fcc iron(I) hydride was studied in r2SCAN, where its ΔE_f equals 0.06 eV per atom.